Computed values

With r2SCAN shifted to the HSE06 gap, we obtain for Y$_3$CmZr$_4$O$_{14}$ (R$\bar{3}$m) a photon energy at which the direct absorption coefficient reaches 1 μm⁻¹ of 4.79 eV, a calculated absorption onset relative to the band gap of 0.84 eV, a photon energy at which the direct absorption coefficient reaches 10 μm⁻¹ of 6.35 eV, a linear absorption coefficient (direct transitions, 589 nm) of 0.00 per μm and a limiting efficiency of a 0.5-micrometre-thick solar cell based on the direct absorption spectrum of 0.0 %. Calculations on C$_{16}$H$_{16}$BFeP (P$\bar{1}$) with r2SCAN+rVV10 shifted to the HSE06 gap yield a photon energy at which the direct absorption coefficient reaches 1 μm⁻¹ of 4.38 eV, a calculated absorption onset relative to the band gap of 0.03 eV, a photon energy at which the direct absorption coefficient reaches 10 μm⁻¹ of 5.92 eV, a linear absorption coefficient (direct transitions, 589 nm) of 0.00 per μm and a limiting efficiency of a 0.5-micrometre-thick solar cell based on the direct absorption spectrum of 0.0 %. With r2SCAN shifted to the HSE06 gap, we obtain for SrCaMnS3 (Cmcm) a photon energy at which the direct absorption coefficient reaches 1 μm⁻¹ of 3.48 eV, a calculated absorption onset relative to the band gap of 0.54 eV, a photon energy at which the direct absorption coefficient reaches 10 μm⁻¹ of 3.61 eV, a linear absorption coefficient (direct transitions, 589 nm) of 0.00 per μm and a limiting efficiency of a 0.5-micrometre-thick solar cell based on the direct absorption spectrum of 1.4 %. With r2SCAN+rVV10 shifted to the HSE06 gap, we obtain for Ba2OSe (Pmn21) a photon energy at which the direct absorption coefficient reaches 1 μm⁻¹ of 2.96 eV, a calculated absorption onset relative to the band gap of 0.07 eV, a photon energy at which the direct absorption coefficient reaches 10 μm⁻¹ of 3.82 eV, a linear absorption coefficient (direct transitions, 589 nm) of 0.00 per μm and a limiting efficiency of a 0.5-micrometre-thick solar cell based on the direct absorption spectrum of 4.6 %. With r2SCAN+rVV10 shifted to the HSE06 gap, we obtain for SrTeO$_3$·H$_2$O (P2$_1$/c) a photon energy at which the direct absorption coefficient reaches 1 μm⁻¹ of 5.21 eV, a calculated absorption onset relative to the band gap of 0.01 eV, a photon energy at which the direct absorption coefficient reaches 10 μm⁻¹ of 5.55 eV, a linear absorption coefficient (direct transitions, 589 nm) of 0.00 per μm and a limiting efficiency of a 0.5-micrometre-thick solar cell based on the direct absorption spectrum of 0.0 %. With r2SCAN+rVV10 shifted to the HSE06 gap, we obtain for ordered SrBr$_{0.5}$Cl$_{1.5}$ (Amm2) a photon energy at which the direct absorption coefficient reaches 1 μm⁻¹ of 6.51 eV, a calculated absorption onset relative to the band gap of 0.39 eV, a photon energy at which the direct absorption coefficient reaches 10 μm⁻¹ of 7.20 eV, a linear absorption coefficient (direct transitions, 589 nm) of 0.00 per μm and a limiting efficiency of a 0.5-micrometre-thick solar cell based on the direct absorption spectrum of 0.0 %. Calculations on LiCuF4 (P21/c) with r2SCAN shifted to the HSE06 gap yield a photon energy at which the direct absorption coefficient reaches 1 μm⁻¹ of 3.46 eV, a calculated absorption onset relative to the band gap of 0.18 eV, a photon energy at which the direct absorption coefficient reaches 10 μm⁻¹ of 3.46 eV, a linear absorption coefficient (direct transitions, 589 nm) of 0.00 per μm and a limiting efficiency of a 0.5-micrometre-thick solar cell based on the direct absorption spectrum of 1.4 %. Calculations on Gd1 H1 O1 Se1 (P2$_1$/m) with r2SCAN shifted to the HSE06 gap yield a photon energy at which the direct absorption coefficient reaches 1 μm⁻¹ of 3.85 eV, a calculated absorption onset relative to the band gap of 0.72 eV, a photon energy at which the direct absorption coefficient reaches 10 μm⁻¹ of 4.18 eV, a linear absorption coefficient (direct transitions, 589 nm) of 0.00 per μm and a limiting efficiency of a 0.5-micrometre-thick solar cell based on the direct absorption spectrum of 0.1 %. Calculations on F2 Fe2 O8 Pb1 V2 (C2/m) with r2SCAN+U shifted to the HSE06 gap yield a photon energy at which the direct absorption coefficient reaches 1 μm⁻¹ of 3.27 eV, a calculated absorption onset relative to the band gap of 0.14 eV, a photon energy at which the direct absorption coefficient reaches 10 μm⁻¹ of 4.04 eV, a linear absorption coefficient (direct transitions, 589 nm) of 0.00 per μm and a limiting efficiency of a 0.5-micrometre-thick solar cell based on the direct absorption spectrum of 2.4 %. With r2SCAN+U shifted to the HSE06 gap, we obtain for Fe3 Li2 O8 Sb1 (P6$_3$mc) a photon energy at which the direct absorption coefficient reaches 1 μm⁻¹ of 3.14 eV, a calculated absorption onset relative to the band gap of 0.14 eV, a photon energy at which the direct absorption coefficient reaches 10 μm⁻¹ of 3.89 eV, a linear absorption coefficient (direct transitions, 589 nm) of 0.00 per μm and a limiting efficiency of a 0.5-micrometre-thick solar cell based on the direct absorption spectrum of 2.5 %. Calculations on Ca3MnFe2O8 (P21) with r2SCAN+U shifted to the HSE06 gap yield a photon energy at which the direct absorption coefficient reaches 1 μm⁻¹ of 3.12 eV, a calculated absorption onset relative to the band gap of 0.07 eV, a photon energy at which the direct absorption coefficient reaches 10 μm⁻¹ of 3.45 eV, a linear absorption coefficient (direct transitions, 589 nm) of 0.00 per μm and a limiting efficiency of a 0.5-micrometre-thick solar cell based on the direct absorption spectrum of 3.4 %. With r2SCAN shifted to the HSE06 gap+SOC, we obtain for Cl2 F12 Pb7 (P$\bar{6}$) a photon energy at which the direct absorption coefficient reaches 1 μm⁻¹ of 5.00 eV, a calculated absorption onset relative to the band gap of 0.06 eV, a photon energy at which the direct absorption coefficient reaches 10 μm⁻¹ of 5.26 eV, a linear absorption coefficient (direct transitions, 589 nm) of 0.00 per μm and a limiting efficiency of a 0.5-micrometre-thick solar cell based on the direct absorption spectrum of 0.0 %.